Computed values

crystal & symmetry & system & functional & remark & result \\
\hline
added Zn atom in a-Ru$_{50}$Zr$_{50}$ & - & seeded in the largest open-volume sites and relaxed, site-averaged & r2SCAN meta-GGA & a learned potential made the glass & q$_{Bader}$(Zn) at the lowest-barrier saddle point -0.50 e; V$_B$(Zn) at the TS of the lowest-E$_a$ hop 16.5 Å^3; μ(Zn) at the saddle point, lowest-barrier hop 0 μ_B; Zn nearest-neighbor distance in the transition state of the easiest hop 2.47 angstrom \\
Zn single atom on defective free-standing 1H-MoTe$_2$ monolayer with one missing Mo atom & - & at its landing site & r2SCAN+rVV10 & - & net Bader charge of Zn 0.29 e; local magnetic moment on the Zn atom from Hirshfeld partitioning 0.15 μ_B; M$_{tot}$ 4 μ_B; nearest-neighbor Zn–Te distance 2.66 angstrom \\
zinc-blende ZnS(110) at 1 ML H$_2$S (one per top Zn), a third of it split into SH and H & - & surface Zn atom (bonded to 3 S, and to N of the adsorbate; 2.0 Å below the adsorbate-free surface's top heavy atom) beside reacted aniline (bonded to the surface, from which H2S came loose), adsorbed at an areal density of 0.82/nm² & r2SCAN on r2SCAN+rVV10 geometries & the surface is metastable, as it has a lower form; other products may be lower & Bader effective charge of zinc in the ground state 0.99 e; final-state partial charge on Zn from Bader analysis, including the charge of the core hole 1.49 e \\
hydroxylated wz-ZnO(0001) (5.6 μ-OH nm⁻²) & - & surface Zn atom (bonded to 4 O, and to O of the adsorbate; 1.2 Å below the adsorbate-free surface's top heavy atom) beside reacted H2O2 (split into HO2 (on Zn) and H (on O)), adsorbed at an areal density of 0.92/nm² & r2SCAN on r2SCAN+rVV10 geometries & the slab has an unscreened polarization field; other products may be lower & Bader effective charge of zinc in the ground state 1.33 e; final-state partial charge on Zn from Bader analysis, including the charge of the core hole 1.91 e \\
Al$_3$Ru$_2$ & I4/mmm, #139 & Zn-for-Ru substitution (ZnRu) & r2SCAN meta-GGA & - & Zn Bader charge -0.64 e; Zn magnetic moment 0 μ_B; V$_{rel}$ 2.9 Å^3; shortest Zn-Al interatomic distance 2.64 angstrom; shortest Zn-Ru interatomic distance 2.79 angstrom \\
Ni$_2$Si & Pnma, #62 & Zn interstitial migration, lattice parameters b < a < c & r2SCAN meta-GGA & - & QTAIM charge of Zn in the ground-state configuration 0.34 e; Zn magnetic moment in the lowest-energy configuration 0 μ_B; ΔV$_{rel}$ (ground state) 20.0 Å^3; nearest zinc-nickel separation in the lowest-energy state 2.35 angstrom; nearest zinc-silicon separation in the lowest-energy state 2.53 angstrom \\